First-principles data

Task: estimate the RPBE//r2SCAN+rVV10 result for the etch step (*Si)3SiF + H(g) → (*Si)2SiHF + *Si• (H• breaking the Si-Si back bond) on Si(111) with one F on each top Si atom (1.15 nm² cell) (remark: r2SCAN+rVV10 missed its lab check on barriers; semilocal DFT tends to lower or remove radicals' barriers; the saddle may be that of another motion).
Answer: activation barrier (from the adsorbed state) 0.11 eV, transition-state energy (relative to the separated reactants) 0.14 eV and overall barrier (largest rise from any state to a later one) 0.14 eV

Q: What does RPBE//r2SCAN+rVV10 give for the reaction PH3(g) → PH2* + H* (dissociative adsorption; PH2 goes to the Si atom and H to the Ge atom) at two bonded surface atoms (bare Si and bare Ge) on otherwise H-covered Si(110) (1.25 nm² cell) (remark: r2SCAN+rVV10 missed its lab check on barriers)?
A: The activation barrier (from the adsorbed state) is 0.70 eV, the transition-state energy (relative to the separated reactants) is 0.27 eV and the reverse barrier is 1.49 eV.

Q: What does ωB97M-V//r2SCAN+rVV10 with a CCSD(T) cluster correction give for the reaction O-Si(nPr)Cl2* + H2O → O-Si(nPr)Cl(OH)* + HCl (co-reactant's ligand exchange; following O-H* + Si(nPr)Cl3 → O-Si(nPr)Cl2* + HCl; the grafted Si is bonded to one O of the surface) on a-SiO2 with 4.1 OH/nm² (1.45 nm² cell) (remark: r2SCAN+rVV10 missed its lab check on barriers; a lower path may exist; one patch of a glass that a learned potential made)?
A: The activation barrier (from the adsorbed state) is 0.91 eV, the transition-state energy (relative to the separated reactants) is 0.40 eV and the reverse barrier (from the adsorbed products) is 0.77 eV.

Q: What does HSE06-D3(BJ)//r2SCAN+rVV10 give for the reaction SiHCl3(g) → SiCl3* + H* (dissociative adsorption) at neighbouring atoms of two dimers in one row (bare Ge and bare Ge) on clean Ge(001) 2×1 (2.56 nm² cell) (remark: r2SCAN+rVV10 missed its lab check on barriers)?
A: The activation barrier (from the adsorbed state) is 0.48 eV, the transition-state energy (relative to the separated reactants) is -0.12 eV, the reverse barrier is 1.58 eV and the overall barrier (largest rise from any state to a later one) is 0.48 eV.